Simulation summary

orthorhombic CaMgAsI (Pmm2, orthorhombic) was studied in DFT-PBEsol, where its lowest optical phonon at the zone centre (negative if imaginary) equals 32.81 cm⁻¹. Within PET-MAD-S 1.6 (machine-learned potential), tetragonal NaPb (P4/mmm, tetragonal) is found to have a lowest optical phonon at the zone centre (negative if imaginary) of 120.4 cm⁻¹.